First-principles data

compound	space group	case	functional	remark	result
freestanding ZrO<sub>2</sub> membrane with (110) faces and 6 cation layers, derived from the tetragonal P42/nmc polymorph	-	indexed on a 3.6 × 3.6 × 5.2 Å cell, with 1 × (O replaced by 2 F) on each face per 26 Å² cell	HSE06 on r2SCAN+rVV10 geometries	not checked against measurements; it may have no barrier to the lower form; only metastable; the k-mesh can miss a band edge	EA (bulk band edge, higher-vacuum-level surface) 3.62 eV; E<sub>vac</sub> − E<sub>CBM</sub>(bulk) at the face with the lower vacuum level 3.57 eV
Si-doped Ir(111)/bilayer graphene coincidence interface	-	one solute atom per 0.83 nm², matched at 13:16 surface cells, rotated by 13.9°, graphene strained by -0.5% and -0.5%	r2SCAN+rVV10	not checked against measurements; an idealized interface, with no sites tried inside the graphene	free-surface segregation energy of a solute from a substitutional site in bulk Ir to the Ir fracture surface (negative if bound) -1.02 eV
gaseous Ir(EtCp)(SiH3)2	-	-	ωB97X-D3(BJ)	-	μ<sub>tot</sub> 5.20 D
vacancy of W in free-standing monolayer WSe2 (2H) under 2% biaxial compression	-	-	r2SCAN+rVV10	such values missed their lab check	(+1/0) thermodynamic transition level above the valence band edge -0.01 eV; (+1/0) thermodynamic transition level below the conduction band edge 1.77 eV; Fermi-level position of the +1/0 charge-state transition, with the vacuum level as zero -5.27 eV; (0/−1) thermodynamic transition level above the valence band edge 1.00 eV; (0/−1) thermodynamic transition level below the conduction band edge 0.77 eV; Fermi-level position of the 0/-1 charge-state transition, with the vacuum level as zero -4.27 eV
clean CoSi<sub>2</sub>(111) with the surface stacking sequence Si/Co/Si	-	Zr atom (bonded to 3 N and 5 C) of intact adsorbed ZrCp(NMe2)3, coverage 0.91 per nm²	r2SCAN+rVV10	-	shortest Zr–N bond 2.36 Å; longest Zr–N bond 2.38 Å; shortest Zr–C bond 2.65 Å; longest Zr–C bond 2.76 Å; z coordinate relative to the highest non-hydrogen atom of the slab without adsorbate 2.2 Å
adsorbed AlH(N(CH<sub>3</sub>)<sub>2</sub>) on RuAl(100) with Al termination	-	-	rev-vdW-DF2	-	sum of net atomic Bader charges over the adsorbate -0.98 e; ΔΦ (after minus before adsorption) at one adsorbate per 1.07 nm² 0.12 eV; highest unscaled harmonic adsorbate frequency ω<sub>max</sub> 3007 cm⁻¹
α-cristobalite SiO2(101) with 4.9 single silanols per nm²	-	C atom (in C9H23HfN3; bonded to 2 H, N and C; one of 2 alike) of the adsorbed product of the step O-Hf(NEtMe)3* + H → O-Hf(NEtMe)2(NMeCHMe)* + H2 (earlier: Hf(NEtMe)4 binds at O-H and loses NEtMe as HNEtMe), coverage 0.61 per nm²	HSE06 ΔSCF on r2SCAN+rVV10 geometries	its lab check passed, but had no case like this; the product may have lower forms	C 1s binding energy (referenced to the vacuum level of the adsorbate-free surface, calibrated to one measured line) 290.54 eV
gaseous TiCl(OMe)3⁻	-	doublet, anion of: chlorotrimethoxotitanium	ωB97X-D3(BJ)	-	maximum bond angle θ(O-Ti-O) 120 degrees
otherwise hydrogen-terminated Si(110) surface	-	reaction SiH2(g) → SiH2* (addition to dangling bonds; the Si atom bridges the two sites) at two bonded surface atoms (bare Si and bare Si), 1.25 nm² cell	HSE06-D3(BJ)//r2SCAN+rVV10 with a CCSD(T) cluster correction	not checked against measurements; a structure isn't fully relaxed	energy change on going from the separated reactants to the product -3.22 eV
gas-phase SiF<sub>3</sub>Br fragmenting into SiF<sub>3</sub> and atomic bromine	-	-	PBE0-D3(BJ)//ωB97X-D3(BJ)	not checked against measurements	BDE(0 K) 4.16 eV
single Cu atom adsorbed on a pseudomorphic Ti bilayer on Ta(110)	-	-	RPBE	the same calculation in r2SCAN+rVV10 missed its lab check on metal adatoms; the added element's arrangement is assumed	ΔE<sub>ads</sub> from the free atom (negative = exothermic) -3.108 eV
glassy InGaZnO<sub>4</sub>	-	Zn atom (bonded to 4 O; 3.87 Å from the defect) at an O vacancy holding one H (charge -1; as H on metal; the missing O was bonded to 1 In and 2 Ga; nearest metals Ga at 1.5 Å, Zn at 1.6 Å, Zn at 2.3 Å, Ga at 2.5 Å and Ga at 3.0 Å)	r2SCAN	such values missed their lab check; a learned potential made the glass; metals trap two of the electrons, and in HSE06 such forms are almost never as stable as charge +1; the sign means little, as η is near 1	zinc-67 quadrupolar coupling C_Q 19.7 MHz; EFG asymmetry parameter η 0.96
ordered GeSe<sub>0.75</sub>S<sub>0.25</sub>	P-1	Cl<sub>i</sub> defect, an ordered alloy, with the pure elements as reservoirs	r2SCAN+rVV10 with HSE06 band edges	a lower state may be missing; not converged with the cell's size; not checked against measurements	formation energy ΔE<sub>f</sub> with the Fermi level at the center of the bandgap -0.05 eV; most stable charge state with the Fermi level at midgap -1 e
TiO<sub>2</sub> anatase	-	(112) film at 0% biaxial strain, space group I41/amd, the ideal anatase cell's axes a ≤ b	PBEsol on r2SCAN+rVV10 geometries	this method missed its lab check	optical relative permittivity parallel to a 6.88; electronic dielectric constant ε<sub>∞</sub> along b 6.88; cc component of the high-frequency dielectric tensor ε<sub>∞</sub> 6.29
a 6-atom W cluster on TiN(111), with a full layer of NH in the places of the next N	-	lowest flat-lying form	r2SCAN+rVV10	an idealized termination	minimum W–W distance within the cluster 2.26 Å; shortest bond length to surface N 2.00 Å; net Bader charge of the cluster 2.36 e; Hirshfeld-partitioned net spin moment on the supported cluster 1.5 μB; energy to detach the cluster from the support with its shape held frozen (positive if bound) 6.03 eV
an isolated pair of neutral Cl and K atoms	-	lowest electronic state found, relative to the separate atoms	scalar-relativistic PBE0	not checked against measurements	energy relative to the separated atoms at R = 1.6 Å 8.570 eV; energy relative to the separated atoms at R = 1.8 Å 2.022 eV; energy relative to the separated atoms at R = 2 Å -1.520 eV; energy relative to the separated atoms at R = 2.2 Å -3.280 eV
bixbyite diindium trioxide	Ia-3	nearest-neighbor N<sub>O</sub>–F<sub>O</sub> pair, charge +1, spin 1/2, about C1 symmetry, nucleus: N with 4 In at 2.11 to 2.54 Å, part of the defect and with the most spin	PBEsol on HSE06 geometries	-	isotropic part of the nitrogen-14 hyperfine tensor 20.8 MHz; axial part b of the ¹⁴N hyperfine interaction (A∥ = a<sub>iso</sub> + 2b) 32.9 MHz; ¹⁴N quadrupole coupling constant e²qQ/h 4.59 MHz; ∫(ρ↑ − ρ↓) dV over the atom's Voronoi cell 0.761 electrons
the reaction CCHCHCHCC* + O* → CCCHCHCC* + OH* on Mo(321)	-	-	non-spin-polarized r2SCAN+rVV10//rev-vdW-DF2 in VASP	the same calculation in rev-vdW-DF2 missed its lab check; these minima needn't be the lowest	intrinsic forward barrier from the minimum immediately before the transition state 1.296 eV; reverse activation energy relative to the adjacent product-side local minimum 0.370 eV
the gas-phase dissociative electron attachment e⁻ + C2H5Br → CH2Br⁻ + CH3	-	parent molecule: bromoethane	ωB97M-V//ωB97X-D3(BJ)	not checked against measurements	minimum energy thermochemically required for the reaction at 0 K 2.94 eV
wolfram	Im-3m	exchange of a solute Hf atom with a neighboring W vacancy, 2.74 Å jump with fractional vector 0.5, 0.5, 0.5	PBEsol	not checked against measurements	activation barrier for the jump 1.21 eV
gas-phase fragmentation of Mo(NH<sub>3</sub>) into atomic molybdenum and NH<sub>3</sub>	-	-	ωB97M-V//ωB97X-D3(BJ)	not checked against measurements; a ground state's spin is unsure	BDE(0 K) 0.20 eV
Ir(cyclo-CCH<sub>2</sub>CH<sub>2</sub>CHCHCH<sub>2</sub>CH<sub>2</sub>CH)* → Ir* + cyclo-CCH<sub>2</sub>CH<sub>2</sub>CHCHCH<sub>2</sub>CH<sub>2</sub>CH* on Ir(211)	-	-	harmonic transition-state theory on optB88-vdW//rev-vdW-DF2	the same calculation in rev-vdW-DF2 missed its lab check on barriers; a much lower path may exist	200 °C forward rate constant, log10(k/s⁻¹) -3.8; 300 °C forward rate constant, log10(k/s⁻¹) -0.7; 400 °C forward rate constant, log10(k/s⁻¹) 1.5; lg(k<sub>rev</sub>/s⁻¹) at 300 °C, site-normalised, unit coverages 2.6
clean (111) surface of aluminum	-	C atom (bonded to H, N and C; one of 2 alike) of intact adsorbed pyridine, coverage 0.91 per nm²	RPBE ΔSCF on r2SCAN+rVV10 geometries	its lab check passed, but had no case like this	C 1s BE (vs. E<sub>F</sub>, one-point calibration to experiment) 285.24 eV
B32 LiCd	-	r2SCAN structure	PBEsol + Boltzmann transport with a constant mean free path	not checked against measurements	orbital MR (B ⊥ I, Bλ = 100 T nm, three-axis average) 0.50 %; orbital MR (B ⊥ I, Bλ = 1000 T nm, three-axis average) 19 %; longitudinal orbital magnetoresistance Δρ/ρ at Bℓ = 100 T nm, averaged over three axes 0.33 %; longitudinal orbital magnetoresistance Δρ/ρ at Bℓ = 1000 T nm, averaged over three axes 10 %
surface reaction CH<sub>3</sub>C(CH<sub>2</sub>)(O)C(CH)CH<sub>2</sub>* + O* ⟶ CH<sub>3</sub>C(CH)(O)C(CH)CH<sub>2</sub>* + OH* on the Ru(10-11) slab	-	-	harmonic transition-state theory on rev-vdW-DF2	this method missed its lab check on barriers	log10 of the site-normalized forward rate constant in s⁻¹ at unit coverages, 200 °C -2.3; log10 of the site-normalized forward rate constant in s⁻¹ at unit coverages, 300 °C 0.4; log10 of the site-normalized forward rate constant in s⁻¹ at unit coverages, 400 °C 2.3; lg(k<sub>rev</sub>/s⁻¹) at 300 °C, site-normalised, unit coverages 5.0
amorphous mixed oxide of indium, gallium and zinc in the atomic proportions 3:2:1	-	O atom (bonded to 3 In and 1 Ga at 1.85 to 2.46 Å), defect-free, quenched sample 1	r2SCAN with semicore states	such values missed their lab check; a learned potential made the glass	C_Q(¹⁷O) 3.20 MHz
Si0.5Ge0.5(100)-(2×1), with one H on each dimer atom	-	etch step (*Ge)SiH3 → *GeH + SiH2(g) (SiH2 leaving; once the site has reacted with 2 H2), at the Si that starts bonded to H at 1.48, H at 1.48, H at 1.49 and Ge at 2.39 Å, whose 1.48 Å bond breaks, whose 2.39 Å bond breaks, 1.22 nm² cell	HSE06-D3(BJ)//r2SCAN+rVV10 with a ωB97M-V cluster correction	r2SCAN+rVV10 missed its lab check on barriers; a lower path may exist; may include the relief of strain in an etched pit; no saddle was found; one random arrangement of the alloy	activation energy barrier 2.74 eV
bare α-Al2O3(0001)	-	recoil ejection of Al from the surface, kick along the outward normal to the Al atom, which has 3 Al-O bonds to the surface and is outermost, 1.37 nm² cell at 0 K	r2SCAN molecular dynamics	not checked against measurements	estimated asymptotic outward kinetic energy of Al for an initial recoil energy of 16.96 eV 0.05 eV; estimated asymptotic outward kinetic energy of Al for an initial recoil energy of 17.89 eV 0.97 eV; estimated asymptotic outward kinetic energy of Al for an initial recoil energy of 20.41 eV 3.69 eV
Ir(111) substrate with a pseudomorphic Nb coating	-	-	rev-vdW-DF2	the same calculation in r2SCAN+rVV10 missed its lab check on wetting	wetting energy per atom for monolayer 1 (relative to unstrained bulk metal, negative if wetting is favorable) -0.17 eV; ΔE per atom for adding monolayer 2 from unstrained bulk metal 0.18 eV; ΔE per atom for adding monolayer 3 from unstrained bulk metal 0.36 eV; formation energy of the first monolayer per unit area, from the bulk metal and the bare substrate -0.42 J/m2; energy per atom to bury the first monolayer beneath the top substrate layer -0.85 eV
amorphous mixed oxide of indium, gallium and zinc in the atomic proportions 4:2:3	-	Zn atom (bonded to 5 O; to 4 O without the defect; 3.08 Å from the defect) at interstitial H (charge -1; as a hydroxyl; nearest metals In at 2.6 Å, In at 2.7 Å, In at 2.8 Å, In at 2.8 Å and Zn at 3.1 Å)	LAK on r2SCAN geometries	such values missed their lab check; a learned potential made the glass; it may ionize in a larger cell; metals trap two of the electrons, and in HSE06 such forms are almost never as stable as charge +1; includes a lasting rearrangement of the glass; the sign means little, as η is near 1	zinc-67 quadrupolar coupling C_Q -14.6 MHz
gaseous RuI2(CO)2	-	name: dicarbonyldiiodoruthenium	ωB97M-V//ωB97X-D3(BJ)	not checked against measurements; probably a little low, as the bonds to iodine come out too short	E(neutral) − E(anion) with both at the neutral equilibrium geometry 2.36 eV; first VDE of the corresponding monoanion 4.23 eV
amorphous mixed oxide of indium, gallium and zinc in the atomic proportions 1:3:6	-	Zn atom (bonded to 3 O; to 4 O without the defect; 2.52 Å from the defect) at an O vacancy (charge 0; the missing O was bonded to 1 Ga and 3 Zn; nearest metals Ga at 1.6 Å, Zn at 1.6 Å, Zn at 1.9 Å, Zn at 2.5 Å and Zn at 3.3 Å)	r2SCAN	not checked against measurements; a learned potential made the glass; with the core hole its sign may differ	initial-state chemical shift of the Zn 1s binding energy from its mean in the defect-free film 0.78 eV; initial-state contribution to the Zn 1s binding energy shift, referenced to the same atom with no defect present 0.75 eV